[r2SCAN+rVV10] Bi4OTe3IF3 (R-3m): energy of formation = -1.17 eV per atom
[r2SCAN+U] orthorhombic FeReO₄ (P2₁2₁2): energy of formation = -1.71 eV per atom
[DFT (r2SCAN)] orthorhombic Ba₃P₄ (Fdd2): energy of formation = -1.17 eV per atom
[DFT (r2SCAN)] orthorhombic aluminum(III) oxide (Amm2): energy of formation = -3.23 eV per atom [lab value: Al2O3 (phase not stated): formation enthalpy -1676 kJ/mol (298.15 K)]
[DFT (r2SCAN)] Ca4ScAsS4 (I4/mmm): energy of formation = -2.24 eV per atom
[DFT (r2SCAN)] rhombohedral Ti₆Ge (R3̄m): energy of formation = -0.06 eV per atom
[DFT (r2SCAN)] Cr3Si-type Nb₃Sb: energy of formation = -0.36 eV per atom
[DFT (r2SCAN)] monoclinic Sc₃N (C2/m): energy of formation = -1.00 eV per atom
[DFT (r2SCAN)] tetragonal Mn₂RhCu₃ (P4/mmm): energy of formation = -0.17 eV per atom
[DFT (r2SCAN)] cubic Nb₃Al₃C (Fd3̄m): energy of formation = -0.51 eV per atom
[DFT (r2SCAN)] MoH2F8 (P1): energy of formation = -2.27 eV per atom
[r2SCAN+U] orthorhombic CoI₂O₈ (Ama2): energy of formation = -0.33 eV per atom
[r2SCAN+U] monoclinic YCrNbO₆ (Pc): energy of formation = -3.03 eV per atom
[r2SCAN+rVV10] triclinic Cr₂InAs₃ (P1): energy of formation = -0.22 eV per atom
[r2SCAN+U+rVV10] tetragonal CuFeBr₄ (P4̄2c): energy of formation = -0.56 eV per atom
[DFT (r2SCAN)] triclinic BaCrMoTe₄ (P1̄): energy of formation = -0.80 eV per atom
[r2SCAN+U] tetragonal MnOs₂O₆ (P4₂/mnm): energy of formation = -1.45 eV per atom
[DFT (r2SCAN)] orthorhombic CuIn₂Si₂N₅ (Pnma): energy of formation = -0.57 eV per atom
[r2SCAN+rVV10] rhombohedral boron monosulfide: energy of formation = -0.49 eV per atom
[DFT (r2SCAN)] orthorhombic Zr₂MnB₆ (Pbam): energy of formation = -0.81 eV per atom
[r2SCAN+U] orthorhombic Co₄MnO₅ (Imm2): energy of formation = -1.37 eV per atom
[r2SCAN+rVV10] tetragonal Cr₃Mn₂ (I4/mmm): energy of formation = 0.03 eV per atom
[r2SCAN+rVV10] rhombohedral Y₇O₇Te₂Cl₂F (R3m): energy of formation = -3.46 eV per atom
[r2SCAN+rVV10] triclinic Sb₂SiS₅ (P1̄): energy of formation = -0.42 eV per atom
[r2SCAN+U] tetragonal Sr₃MnAsF₅ (P4/nmm): energy of formation = -3.42 eV per atom
[DFT (r2SCAN)] monoclinic NbWO₄ (P2₁): energy of formation = -2.42 eV per atom
[r2SCAN+U] monoclinic iron(III) titanate (C2/c): energy of formation = -2.27 eV per atom [lab value: Fe2TiO5 (pseudobrookite, Cmcm): formation enthalpy -1753.5 kJ/mol, or -2.2717 eV/atom (298 K)]
[r2SCAN+rVV10] orthorhombic V₂MoO₈ (Pmmn): energy of formation = -2.32 eV per atom
[r2SCAN+rVV10] trigonal Cu₈P₇ (P3̄m1), no spin: energy of formation = 0.00 eV per atom
[DFT (r2SCAN)] cubic RbFe₄Sb₁₂ (Im3̄): energy of formation = -0.02 eV per atom
[DFT (r2SCAN)] MnTiN (P4/nmm): energy of formation = -1.21 eV per atom
[DFT (r2SCAN)] tetragonal germanium (I4̄2d): energy of formation = 0.24 eV per atom